Calculated properties

Crystal; System; Theory; Remark; Result
otherwise H-terminated Si(001)-2×1; band of the symmetric Ge-H stretch of GeH3 bonded to Ge (one mode per cell) at the reacting site after the step Ge2H6(g) → Ge2H5* + H* (at the two atoms of one dimer (bare Ge and bare Ge)), simulation cell of 2.4 nm²; PBEsol; the product may have lower forms; ⟨d⟩ of the stretching bonds 1.538 angstrom
clean Ir(111); band of the antisymmetric C-H stretch of CH3 bonded to C (4 modes per cell) at the reacting site after the step ZnEt* → Zn* + Et* (earlier: ZnEt2 dissociates at its bond to Et), simulation cell of 1.0 nm²; PBEsol; the product may have lower forms; ⟨d⟩ of the stretching bonds 1.111 angstrom
α-cristobalite SiO₂(101) slab bearing 4.9 single silanols (≡Si-OH) per square nanometer of surface; "band of the O-H stretch of OH bonded to Hf (the 3rd highest in wavenumber of 3 such; one mode per cell) at the reacting site before the step Hf-O-H* + SiMe3(NMe2) → Hf-O-SiMe3* + HNMe2 (earlier: HfCl4 binds at O-H and loses Cl as HCl, then H2O replaces the grafted group's Cl with OH, releasing HCl (three times)), simulation cell of 1.6 nm²"; PBEsol; -; ⟨d⟩ of the stretching bonds 0.973 angstrom
bare monoclinic WO3(001); band of the W-O stretch of O bonded to Hf and W (one mode per cell) at the reacting site after the step HfCl4 → HfCl3* + Cl*, 1.1 nm² cell; rev-vdW-DF2; the product may have lower forms; ⟨d⟩ of the stretching bonds 1.819 angstrom
amorphous InGaZnO₄ slab bearing 6.9 OH per square nanometer of surface; band of the O-H stretch of OH bonded to Ga and Mo (one mode per cell) at the reacting site before the step O-H* + O-MoO2Cl* → (O)2MoO2* + HCl (earlier: MoO2Cl2 binds at O-H and loses Cl as HCl), simulation cell of 1.2 nm²; r²SCAN+rVV10; one small patch, and a learned potential made the glass; "⟨d⟩ of the stretching bonds 0.962 angstrom; axial component of the bond's Cartesian interatomic force constant 49.9 eV/Å²"
pristine GaN(101̄0); "band of the symmetric C-H stretch of CH3 bonded to Si (the lower in wavenumber of 2 such; one mode per cell) at the reacting site after the step SiMe3(NMe2) → SiMe3* + NMe2*, simulation cell of 1.0 nm²"; r²SCAN+rVV10; the product may have lower forms; "⟨d⟩ of the stretching bonds 1.100 angstrom; axial component of the bond's Cartesian interatomic force constant 28.5 eV/Å²"
clean Cu(111); band of the antisymmetric C-H stretch of CH3 bonded to N (2 modes per cell) at the reacting site after the step SiMe3(NMe2) → SiMe3* + NMe2*, simulation cell of 0.9 nm²; PBEsol; the product may have lower forms; ⟨d⟩ of the stretching bonds 1.111 angstrom
β-Si₃N₄(0001) surface terminated with 6.0 NH₂ and 6.0 NH per nm²; band of the free N-H stretch of hydrogen-bonded NH2 bonded to Si (one mode per cell) at the reacting site after the step N-HfCl2(NH2)* + NH3 → N-HfCl(NH2)2* + HCl (earlier: HfCl4 binds at N-H and loses Cl as HCl, then NH3 replaces the grafted group's Cl with NH2, releasing HCl), simulation cell of 1.5 nm²; PBEsol; the product may have lower forms; ⟨d⟩ of the stretching bonds 1.022 angstrom
amorphous HfO2 with 6.7 OH per nm²; "band of the symmetric Hf-O stretch of OH bonded to two Hf (mixed with the Hf-O stretch of OH bonded to Hf; one mode per cell) at the reacting site before the step O-H* + MoO2Cl2 → O-MoO2Cl* + HCl, 1.2 nm² cell"; r²SCAN+rVV10; one small patch, and a learned potential made the glass; "⟨d⟩ of the stretching bonds 2.113 angstrom; axial component of the bond's Cartesian interatomic force constant 8.0 eV/Å²"
(NH₂ + H)/AlN(101̄0) at full coverage (one NH₂ atop each surface Al, one H atop each surface N); "band of the antisymmetric Si-C stretch of CH3 bonded to Si (mixed with the rock of CH3 bonded to Si; 2 modes per cell) at the reacting site after the step N-H* + SiMe3(NMe2) → N-SiMe3* + HNMe2, simulation cell of 0.9 nm²"; r²SCAN+rVV10; the product may have lower forms; "⟨d⟩ of the stretching bonds 1.876 angstrom; axial component of the bond's Cartesian interatomic force constant 14.2 eV/Å²; contribution of the assigned motion to the band 55 %"
bare Mo(110); band of the symmetric Mo-Si stretch of SiH bonded to four Mo (one mode per cell) at the reacting site before the step SiH2* → SiH* + H* (earlier: SiH4 dissociates at its bond to H, then the fragment gives H to the face), 1.1 nm² cell; r²SCAN+rVV10; -; "⟨d⟩ of the stretching bonds 2.599 angstrom; axial component of the bond's Cartesian interatomic force constant 4.9 eV/Å²"
pristine InP(110); "band of the antisymmetric Si-C stretch of CH3 bonded to Si (mixed with the rock of CH3 bonded to Si; one mode per cell) at the reacting site after the step SiMe3(NMe2) → SiMe3* + NMe2*, simulation cell of 1.5 nm²"; PBEsol; the product may have lower forms; ⟨d⟩ of the stretching bonds 1.875 angstrom
pristine TiN(100); band of the antisymmetric Hf-Cl stretch of Cl bonded to Hf and Ti (one mode per cell) at the reacting site after the step HfCl4 → HfCl3* + Cl*, simulation cell of 1.2 nm²; r²SCAN+rVV10; the product may have lower forms; "⟨d⟩ of the stretching bonds 2.380 angstrom; axial component of the bond's Cartesian interatomic force constant 11.2 eV/Å²"
hydroxylated α-Al₂O₃(0001) with a bridging OH density of 15.3 nm⁻²; "band of the antisymmetric C-H stretch of CH3 bonded to C (mixed with the C-H stretch of CH2 bonded to two C; 2 modes per cell) at the reacting site after the step O-H* + Si(nPr)Cl3 → O-Si(nPr)Cl2* + HCl, simulation cell of 1.4 nm²"; PBEsol; the product may have lower forms; ⟨d⟩ of the stretching bonds 1.105 angstrom
bare Ru(0001); "band of the antisymmetric N-C stretch of CH3 bonded to N (mixed with the rock of CH3 bonded to N; the lower in wavenumber of 2 such; one mode per cell) at the reacting site after the step Hf(NMe2)4 → Hf(NMe2)3* + NMe2*, 1.0 nm² cell"; PBEsol; the product may have lower forms; ⟨d⟩ of the stretching bonds 1.457 angstrom
bare germanium (001) surface with a 2×1 reconstruction; "band of the Ge-B stretch of BH2 bonded to two Ge (mixed with the skeletal bend at GeH bonded to B and two Ge; the higher in wavenumber of 2 such; one mode per cell) at the reacting site after the step BH3(g) → BH2* + H* (at the two atoms of one dimer (bare Ge and bare Ge)), simulation cell of 2.6 nm²"; r²SCAN+rVV10; "other bonds also changed, which the equation doesn't show; the product may have lower forms"; "⟨d⟩ of the stretching bonds 1.994 angstrom; axial component of the bond's Cartesian interatomic force constant 10.8 eV/Å²; contribution of the assigned motion to the band 65 %"